Simulation summary

HISS predicts that Al₃Ru₄B₂ (P4/mmm) has a DOS within ~0.4 eV of E_F of 0.147 states/eV per atom.